* aqueous [Fe(NH2OH)(OH)(H2O)4]⁺, octahedral, quintet, ligand bound by 1 amine N, protonated at O on N; ligand, in any protonation state: hydroxylamine: ωB97M-V/SMD//B3LYP-D4 with no outer waters Wiberg bond order of the Fe–N(amine) bond 0.17, WBI(Fe–OH) 0.32, minimum iron–water Wiberg bond index 0.13, highest Wiberg bond index (WBI) between Fe and a coordinated water molecule 0.14
* monoclinic HfO2 in P21/c, Mg on Hf's site next to a vacancy of O, charge +1, spin 1/2, on the O site with 3 Hf at a mean 2.08 Å, about C1 symmetry, nucleus: O with 3 Hf at 2.04 to 2.17 Å, 2.58 Å from the atom with the most spin: HSE06 (remark: this charge is never the stable one) oxygen-17 hyperfine interaction tensor eigenvalue closest to zero -4.00 MHz, intermediate-magnitude principal value of the ¹⁷O hyperfine tensor -4.43 MHz, largest-magnitude principal value of the ¹⁷O hyperfine tensor -42.0 MHz, core-polarization contribution to the ¹⁷O isotropic hyperfine coupling constant 10.5 MHz
* (110)-stacked superlattice of perovskite-structured SrTiO3 and SrHfO3, 1 and 1 cation planes in turn, stress-free, space group P21, pseudocubic axes a ≤ b, single domain at 0 K and fixed strain: PBEsol (remark: the same calculation in r2SCAN+rVV10 missed its lab check; the cell is polar, so this may be a frozen ferroelectric's response; omits the quantum motion that keeps real SrTiO3 non-polar) minimum eigenvalue of the total (electronic + ionic) dielectric tensor 26.3, intermediate principal static dielectric constant 42.1, maximum principal static relative permittivity 56.0
* SiH on Co/Si-terminated CoSi(100) with 12.8 preadsorbed Si atoms per nm², 1.17 nm² cell: rev-vdW-DF2 (remark: this method missed its lab check on clean surfaces; the surface itself rearranges; the layer rearranges into a higher form than its reference, and a lower one may exist) ΔE_form (ref. SiH4(g) and H2(g)) 0.14 eV, weakening of adsorption relative to the clean surface (positive if weaker) 0.62 eV
* gaseous Cu(acac)(OH2), name: (acetylacetonato)(aqua)copper: binary-encounter-Bethe (BEB) theory on Hartree-Fock orbitals with an ωB97M-V threshold (remark: not checked against measurements; its ionization threshold is unsure; Hartree-Fock's electronic state may differ from DFT's) total electron-impact ionization cross section at 8 eV 0.135 Å², total electron-impact ionization cross section at 10 eV 0.630 Å², total electron-impact ionization cross section at 12 eV 1.17 Å², total electron-impact ionization cross section at 15 eV 2.34 Å², total electron-impact ionization cross section at 20 eV 5.63 Å², total electron-impact ionization cross section at 30 eV 11.3 Å²
* brookite TiO2 with 2 Al for Ti and 2 F for O in 8 formula units, lowest arrangement found, stress-free: PBEsol (remark: the same calculation in r2SCAN+rVV10 missed its lab check; these methods wrongly put other TiO2 phases below rutile; the brookite cell's phonons weren't tested) E − E_rutile -16.0 meV per formula unit
* Ru2Si in Pnma: PBEsol (remark: not checked against measurements) S_F, summed over both spins 24.6 Å⁻², v_F (Fermi-surface average) 3.25 ×10⁵ m/s, DOS at E_F 0.720 states/(eV atom)
* M-phase (P21/c) ZrO2 (-101) film with 8 layers of metal ions and vacuum on both sides, with 1 × (O added as a peroxide) on each face per 35 Å² cell: one-shot HSE06 on r²SCAN+rVV10 orbitals and geometries (remark: this method missed its lab check; the k-mesh can miss a band edge) ionization energy (IE) from the bulk VBM to the higher of the two faces' vacuum levels 8.93 eV, IE from the bulk valence band edge (lower-E_vac face) 7.80 eV
* tantalum (Ta) in Im-3m, 1/2⟨111⟩ edge dislocation, Burgers vector 1/2⟨111⟩, line along ⟨112⟩, glide plane (110), dipole array with cores 25 Å apart: PBEsol (remark: not checked against measurements) lowest Voronoi volume change per atom with respect to the bulk, dislocation core -3.7 %, max. ΔV/V_bulk of the atomic Voronoi cells at the core 11.0 %, dislocation core width of the edge component, 25–75% disregistry 7.2 Å
* CsCl-type RhAl(110) / C11b WSi2(110) junction, listed from the bottom up, matched at 11:8 surface cells, strained by up to 2.1%, each crystal's close-packed rows turned from the last one's by 13°: PBEsol (remark: the same calculation in r2SCAN missed its lab check; an idealized interface) work of adhesion of WSi2 on RhAl 3.17 J m⁻²
* gas-phase reaction Si(CH2tBu)Cl3 → SiCl3 + CH2tBu: a collision-limit estimate on CCSD(T)//PBE0-D3(BJ) (remark: not checked against measurements) log10 of an upper bound on the high-pressure rate constant in s⁻¹ at 200 °C -21.4, log10 of an upper bound on the high-pressure rate constant in s⁻¹ at 300 °C -14.1, log10 of an upper bound on the high-pressure rate constant in s⁻¹ at 400 °C -9.0
* silicon (Si), aluminum at a substitutional site neighboring gold at a substitutional site (AlSi–AuSi), charge -1, spin 1/2, about Cs symmetry, nucleus: Au with 3 Si at 2.36 to 2.40 Å and 1 Al at 2.53 Å, part of the defect, 2.4 Å from the atom with the most spin: r²SCAN on HSE06 geometries (remark: transition-metal guests' couplings missed their lab check; the orbital term is left out, and may be large) ¹⁹⁷Au Fermi contact term a_iso -36.4 MHz, ¹⁹⁷Au anisotropic hyperfine coupling b (A_∥ = a + 2b) 17.9 MHz
* aqueous ligand substitution [SbF(OH)3]⁻ + HF → [SbF2(OH)2]⁻ + H2O: r²SCAN-D4/SMD//B3LYP-D4 with no outer waters (remark: not checked against measurements, and ωB97M-V/SMD's mean absolute error on binding constants is 8.1 log units) log K at 25 °C 10.2
* α-Al2O3(0001) (hydroxylated, bridging OH: 15.3 nm⁻²), band of the symmetric Si-C stretch of CH3 bonded to Si (mixed with the skeletal bend at Al bonded to six O; one mode per cell) at the reacting site after the step O-H* + SiMe3Cl → O-SiMe3* + HCl, 1.4 nm² cell: HSE06-D3(BJ) (remark: the product may have lower forms) mean bond distance of the stretching bonds 1.881 Å
* indium gallium zinc oxide (ZnInGaO4) in R3m, calcium at the zinc position (CaZn), ordered model, neutral: PBEsol (remark: its small supercell probably lowers the symmetry) on-site force constant of Ca along the softest direction 11.4 eV/Å², Ca self-force constant in the principal direction of intermediate stiffness 11.4 eV/Å², on-site spring constant k_max of calcium in the direction of greatest stiffness 14.6 eV/Å²
* the aqueous reaction HF + H16OSi10 (SMILES O[SiH]1[SiH]2[SiH2][SiH]3[SiH2][SiH]([SiH2]2)[SiH2][SiH]1[SiH2]3) → H17FOSi10 (SMILES O[SiH](F)[SiH]1[SiH2][SiH]2[SiH2][SiH2][SiH2][SiH]([SiH2]2)[SiH2]1), undissociated molecules at 1 mol/L in pure water, no explicit solvent: r²SCAN-D4/SMD//B3LYP-D4 (remark: checked against only a few measurements; the continuum hydrates HF too weakly) Gibbs free energy of reaction at 25 °C -87.3 kJ/mol